Simulation summary

Task: estimate the HSE06 result for B_C (next to 3 Ta and 3 V) in rhombohedral titanium tantalum vanadium carbide (TiTa₂VC₃) (R3m, no. 160) (1 of 12 replaced) (remark: doubtful: the average over energy may be far from the value at the Fermi level itself, and can even change the other way).
Answer: electronic DOS in a window of about ±0.4 eV centered on the Fermi energy 0.405 states/eV per atom